Crystal & Space group & System & Functional & Remark & Result \\
\hline
a-Ga-Zn-O (cation ratio Ga:Zn = 1:2) & - & O atom (of those within 4 Å) whose 1s level changes most at an O vacancy holding one H (charge -1; with two electrons trapped on metals) & HSE06 on r2SCAN geometries & such values missed their lab check; a learned potential made the glass; some sites may ionize in a larger cell; some sites include a lasting rearrangement of the glass; most sites are probably less stable than at charge +1 & mean abs(C_Q) of ¹⁷O over 6 sites coordinated by 4 Zn 1.94 MHz \\
zinc-blende GaAs & F-43m & Si on As's site next to a vacancy of As, charge +1, spin 1/2, about Cs symmetry, nucleus: As with 4 Ga at 2.45 to 2.48 Å, 2.45 Å from the atom with the most spin & DD-PBE0 on HSE06 geometries & this charge is never the stable one & quadrupole coupling constant e²qQ/h of ⁷⁵As 25.6 MHz; site spin magnetisation (Voronoi-cell integration) 0.038 electrons \\
Si-O bond breaking by OH⁻(aq) in SiO$_{2}$ modeled as a SiF$_{3}$-OSiH$_{3}$ cluster & - & 4 additional explicit H₂O, etchant at 1 mol L⁻¹, alternative pathway (associative) rather than the lowest found & r2SCAN-D4/SMD//B3LYP-D4 & this method missed its lab check; rough, as a constrained structure stands in for a saddle & Gibbs free energy barrier at 25 °C (largest rise from the reactants or any preceding minimum) 55.8 kJ/mol \\
Ti2N & P42/mnm & V migration by the vacancy mechanism, on Ti's site, paired with a vacancy of Ti, rich limits set by the pure elements or spontaneous vacancies, ignoring other compounds & PBEsol on r2SCAN geometries & the same calculation in r2SCAN missed its lab check; diffusion in real samples may be far faster & activation energy of diffusion with equilibrium vacancies, Ti-rich 6.86 eV; activation energy of diffusion with equilibrium vacancies, N-rich 4.65 eV \\
Ni & Fm-3m & in shear on (110) along [001], other stresses relaxed & GGA-PBEsol & past the first instability in PBEsol & lowest phonon frequency at 17.5% shear strain (small-supercell wavevectors, translational modes excluded, negative if imaginary) 0.88 THz; lowest phonon frequency at 21% shear strain (small-supercell wavevectors, translational modes excluded, negative if imaginary) -1.95 THz; lowest phonon frequency at 24.5% shear strain (small-supercell wavevectors, translational modes excluded, negative if imaginary) -3.43 THz; lowest phonon frequency at 28% shear strain (small-supercell wavevectors, translational modes excluded, negative if imaginary) -4.41 THz \\
aniline adsorbed on hydroxylated monoclinic ZrO2(-111), with 2.3 terminal OH, 2.3 bridging OH and 2.3 H2O per nm² & - & not dissociated, surface concentration 0.75E14 cm-2 & r2SCAN+rVV10 & - & surface preparation energy (distortion to the adsorption geometry) 0.23 eV; distortion energy of the adsorbate, E$_{dist}$,ads 0.03 eV; interaction energy (E$_{int}$) of the distorted fragments, adsorbate and surface -1.60 eV; E$_{c}$^nl contribution to E$_{ads}$ -0.44 eV \\
Ruddlesden-Popper phase Ca$_{5}$Zr$_{4}$O$_{13}$ & - & Cmc21 symmetry, no applied stress, a ≤ b in the frame of the ideal RP cell & r2SCAN+rVV10 & this method missed its lab check & soft-mode frequency ω$_{s}$ in the a direction 273 cm^-1; ω$_{soft}$ (E ∥ b) 273 cm^-1; soft phonon frequency for polarization along c 102 cm^-1; Δε$_{soft}$/ε$_{ion}$ along a 0.19; fraction of the b-axis ionic permittivity due to the soft mode 0.19; relative contribution of the soft mode to the lattice dielectric constant along c 0.26 \\
near-interfacial O_i defect in an a-HfO$_{2}$/a-InGaZn$_{4}$O$_{7}$ stack & - & within the a-InGaZn$_{4}$O$_{7}$ film, 5.1 Å away from interface no. 2, (2 Ga, 2 Zn)-coordinated at net charge 0, (2 Ga, 2 Zn)-coordinated at net charge -2 & HSE & one site in one model; a metastable level; the defect moves or rebonds away from this site; this method missed its lab check; includes rebonding & vertical trap level E$_{T}$ − E$_{V}$(a-InGaZn$_{4}$O$_{7}$) for charge -1 → -2 3.50 eV; lattice relaxation energy following the vertical -1 → -2 transition 2.08 eV; offset ΔQ of the potential energy minima in the configuration coordinate diagram, -1/-2 10.6 amu^½ Å \\
amorphous In-Ga-Zn oxide (In:Ga:Zn = 2:2:1) & - & O atom (neighbours Ga at 1.87 Å (which has 4 O), Zn at 1.97 Å (4 O), Zn at 2.07 Å (5 O), In at 2.36 Å (6 O)), defect-free, quenched sample 7, 1 eV broadening, energy scale calibrated to ZnO's measured peak & r2SCAN with half a core hole & such values missed their lab check; a learned potential made the glass & photon energy at which the O K-edge absorption cross section first reaches 0.25 Mb 532.62 eV; absorption-weighted mean photon energy ⟨E⟩ at the O K edge from 528 to 548 eV 538.60 eV; energy of the sole O K-edge XANES peak 537.0 eV \\
the reaction Al(CH3O)Cl* → Al(CH3O)* + Cl* on Al-terminated D023-ZrAl3(110) & - & - & r2SCAN+rVV10//rev-vdW-DF2 & this method puts whole depositions too far uphill & reaction energy with each species adsorbed separately 0.50 eV \\
fully strained Si$_{0.5}$Ge$_{0.5}$ epilayer on (001)-oriented silicon & - & Ge atom (bonded to 4 Si at 2.39 to 2.40 Å; 3.8 Å from the defect's centre; 0.7 Å into the Si0.5Ge0.5 from the interface) at a Si vacancy (charge -1; spin moment 1 μB; 3.5 Å into the Si0.5Ge0.5 from the interface) in a stack & HSE & one small model of the interface & IAO atomic charge of germanium in the electronic ground state -0.09 e \\
formation of Si(CH$_{3}$)$_{3}$ and CH$_{3}$Cl from SiCl(CH$_{3}$)$_{3}$ and CH$_{3}$ via gas-phase abstraction & - & - & CCSD(T)//ωB97X-D3(BJ) & - & H(products) − H(reactants) at 298 K 145.6 kJ/mol \\
4H-SiC & - & complex of aluminum at the silicon position and boron at the carbon position, 4H polytype, charge +1, spin 1/2, on the hexagonal site of Si and the quasi-cubic site of C, about Cs symmetry, nucleus: Si with 3 C at 1.86 to 1.90 Å and 1 B at 1.96 Å, 1.96 Å from the atom with the most spin, mean of 2 alike & DD-PBE0 on HSE06 geometries & this charge is never the stable one; probably depends on the cell's size; the isotropic part lacks core polarization & isotropic hyperfine constant a(²⁹Si) 8.93 MHz; ²⁹Si anisotropic HFCC A$_{aniso}$ (A∥ = A$_{iso}$ + 2A_aniso) -6.77 MHz \\
ZrSiO4 & I41/amd & N on O's site & HSE & an unsure finite-size correction; the carriers may be the host's own; a charge may not be stable; the host's gap may be too narrow; not checked against measurements & (5+/4+) transition level above the valence band 0.45 eV; (5+/4+) transition level below the conduction band 6.01 eV \\
thermal ALD of CuAl2 on Al-terminated θ-CuAl2(001) from Cu(hfac)2, then AlH(CH3)2 & - & doses: 10 Pa for 2 s then 100 Pa for 10 s, with 5 s purges, hfac: hexafluoroacetylacetonate & a mean-field microkinetic model on rev-vdW-DF2 (worse than guessing on published processes) & this model missed its lab check; the precursor already loosens a ligand as it lands; the model has no sink for the precursor's carbon, so any that stays limits growth; saturation is unsure, as dense layers rebuild the surface; by-products leave only because the model's crowding weakens their binding; the cycles deposit an excess of the co-reactant's metal, with solid Al2O3 favoured; the co-reactant alone keeps depositing its own metal; not yet steady & net Al gain per ALD cycle at a substrate temperature of 400 °C 50000 atoms/nm²; net Cu gain per ALD cycle at a substrate temperature of 400 °C 0.13 atoms/nm² \\
the aqueous cleavage of the Si-N bond of Si(CH3)3-NHSiH3 (a cluster model of SiCN) by HF with HCl & - & 3 further explicit waters, etchant at 1 mol/L, its parts already together, direct path with no adduct & PBE0-D3(BJ)/SMD//B3LYP-D4 & this method missed its lab check; the change with temperature is unreliable; ωB97M-V's Si-N barriers are far below those from measured etch rates & log10 of the Eyring rate constant per bond (s⁻¹) at 80 °C and 1 M preassociated etchant 6.1 \\
amorphous GeSe network & - & reaction Ge-Ge + CH3OH → Ge-OCH3 + H-Ge of one molecule with one Ge-Ge bond, one 2.55 Å bond screened for low saddle-point energy, nearest neighbours 1 Se plus 3 Ge for the attacked Ge and 3 Se plus 1 Ge for the leaving Ge, whose remaining bonds lie 110°, 110° and 127° from this one & r2SCAN+rVV10 & not checked against measurements; a learned potential made the glass; other bonds change too & energy of the unreacted molecule adjacent to the bond vs. the isolated molecule and guest-free glass 0.57 eV \\
cubic diamond (C) & - & magnesium-vacancy complex, spin magnetic moments of 2 and 1 μB in charge states -2 and -3, respectively & HISS & an unsure charge correction & generalized coordinate change ΔQ, charge states -2/-3 0.46 amu^½ Å; peak atomic displacement for the -2/-3 charge-state pair 0.07 angstrom \\
rutile SnO$_{2}$(110) fluorinated to a coverage of 9.3 F atoms/nm² & - & ligand transfer F* + Sn(acac)2 → acac* + SnF(acac), which hands acac to a top Sn atom (originally bonded to 5 O and 1 F), A = 1.29 nm² per surface cell & r2SCAN+rVV10 & not checked against measurements; a structure isn't fully relaxed; its electronic state is in doubt; sensitive to the slab's thickness & adsorption energy of the reactant in the initial state, negative when bound -3.79 eV \\
Cl_O-doped cubic SrTiO$_{3}$ (Pm-3m) at 1.23% O-site occupancy (6.2×10^20 cm^-3) & - & periodic neutral impurities, r2SCAN lattice of the undoped host, spin-orbit coupling neglected & r²SCAN & not checked against measurements; forms that distort the whole host were lower & E$_{F}$ − E$_{C}$ (rigid-band approximation, undoped host at the same electron concentration) 0.112 eV; rigid-band density of states at the Fermi level of the undoped host at the same electron concentration 9.3e+21 per eV per cm³ \\
the gas-phase oxidative addition Rh(C2H4)Cp + HF → RhH(C2H4)CpF & - & - & CCSD(T)//ωB97X-D3(BJ) & the same calculation in ωB97M-V missed its lab check on activation energies; its basis overbinds saddles with such heavy atoms, so the barrier is probably too low & enthalpy of the singlet transition state relative to the separated reactants at 298 K 21.9 kJ/mol \\
zinc-blende AlAs & F-43m & Zn migration by the vacancy mechanism, path: the lowest for long-range travel, on Al's site, paired with a vacancy of Al, charge -4 & HSE & the pair may not be bound; a rival form or path lies close; not checked against measurements & migration volume (positive if pressure raises the barrier) -0.9 Å³; strain derivative of the migration barrier for biaxial strain in the (001) plane (tensile positive), minimum over orientations -38 meV/%; rate of change of the diffusion barrier with equibiaxial tensile strain in the (001) plane, highest value over orientations 88 meV/%; min. dE_m/dε over orientations (uniaxial stress ∥ [110], tensile ε > 0) -23 meV/%; maximum strain derivative of the migration barrier over orientations, uniaxial stress along [110] (tensile strain positive) 53 meV/% \\
clean anatase TiO$_{2}$(101) surface & - & surface Ti atom (bonded to 5 O, and to O of the adsorbate; 0.9 Å below the adsorbate-free surface's top heavy atom; one of 2 alike) beside intact adsorbed Mo(CO)6, θ = 0.86 nm⁻² & PBEsol ΔSCF on r2SCAN+rVV10 geometries & its lab check passed, but had no case like this; its calibration, in a metal, may not carry over; less sure, as electrons probably drifted into a level that the hole pulls down; less sure for a transition metal in a compound & Ti 2p3/2 core-level binding energy (CLBE, from the surface's pre-adsorption vacuum level, aligned to one measured peak) 462.88 eV \\
the aqueous cleavage of the Si-H bond of Si(SiH3)3-H (a cluster model of silicon) by F⁻ & - & 6 further explicit waters, etchant at 1 mol/L, associative path & PBE0-D3(BJ)/SMD//B3LYP-D4 & this method missed its lab check & Gibbs free energy barrier at 25 °C (largest rise from the reactants or any preceding minimum) 112.2 kJ/mol; log10 of the reaction rate per bond in 1/s from the Eyring equation at 25 °C with 1 M etchant -6.9 \\
near-interface O vacancy in SiO$_{2}$/Si(110) & - & at a depth of 2.4 Å in amorphous SiO$_{2}$ from interface 1, 2-fold coordinated by Si & r²SCAN & one site in one model; shallow levels aren't counted & q for all E$_{F}$ within the Si band gap 0.00 e \\
a-In–Ga–Zn–O with cation ratio In:Ga:Zn = 5:1:6 & - & In atom (bonded to 5 O; 3.89 Å from the defect) at interstitial H (charge -1; as a hydroxyl; nearest metals Zn at 2.6 Å, In at 2.7 Å, Ga at 2.8 Å, Zn at 2.8 Å and In at 2.8 Å) & r²SCAN & not checked against measurements; a learned potential made the glass; it may ionize in a larger cell; metals trap two of the electrons, and in HSE06 such forms are almost never as stable as charge +1; without the cell's charged background, about 0.2 eV higher per unit of positive charge; with the core hole its sign may differ & initial-state In 1s core-level binding energy shift relative to the In average in the defect-free film 0.00 eV; initial-state chemical shift of the In 1s XPS binding energy from the same atom's defect-free value 0.01 eV \\
pre-reaction complex of the gas-phase protolysis Nb(CH$_{3}$O)$_{5}$ + HCl → Nb(CH$_{3}$O)$_{4}$Cl + CH$_{3}$OH & - & singlet state & PW6B95-D3(BJ)//ωB97X-D3(BJ) & not checked against measurements & H − H(separated reactants) at 298 K -28.4 kJ/mol \\
rock salt GaN with Be on 16.7% of the cation sites and Si on 16.7% of the cation sites & - & stress-free, one quasi-random Ga32Be8Si8N48 cell & HSE06 on r2SCAN+rVV10 geometries & this method missed its lab check & calculated energy band gap (counting any defect levels) 2.79 eV \\
α-cristobalite SiO2(101) with 4.9 single silanols per nm² & - & C atom (in C12H21O5Ti; bonded to 3 C and Ti; C-C 1.46 to 1.53 Å, C-Ti 2.18 Å) of the adsorbed product of the step O-Ti(C5Me5)(OMe)2* + O3 → O-Ti(OMe)2(C5Me5O3)* (earlier: Ti(C5Me5)(OMe)3 binds at O-H and loses OMe as MeOH), coverage 0.61 per nm² & HSE06 ΔSCF on r2SCAN+rVV10 geometries & its lab check passed, but had no case like this; the product may have lower forms & C 1s core-level binding energy (CLBE, from the surface's pre-adsorption vacuum level, aligned to one measured peak) 289.67 eV \\
bilayer of GaSe-type GaInS2 (S-In-Ga-S from the bottom) on ZrS2 midway between AbC AccA and AbC BaaB stacking & - & sites labeled bottom to top, uppercase for anions and lowercase for cations, strained to the same lattice parameter & HSE06-D3(BJ) on r2SCAN+rVV10 geometries & not checked against measurements & electrostatic potential jump from the vacuum below to the vacuum above 433.4 mV \\
HfC & Fm$\bar{3}$m & titanium diffusion by exchange with a vacancy, substitutional on the Hf site, paired with V_Hf & RPBE on r2SCAN geometries & the same calculation in r2SCAN missed its lab check; a lower path may be missing & E$_{a}$ for diffusion at constant c$_{v}$ 4.75 eV \\
second intermediate in the aqueous cleavage of the Si-Ge bond of SiH2-Ge on an edge of a ten-atom cage cut from silicon and capped with H, as on a (100) face, with Si elsewhere (a cluster model of SiGe) by F⁻ & - & 3 further explicit waters, etchant at 1 mol/L, associative path; at this point: with the bond broken and a new group on the center & ωB97M-V/SMD//B3LYP-D4 & - & Wiberg bond index of the Si–Ge bond to the leaving group 0.07; IAO-derived charge of the silicon center 0.88 e; leaving Ge atom charge (IAO) -0.42 e; Wiberg bond index of the newly formed Si–F bond 0.55 \\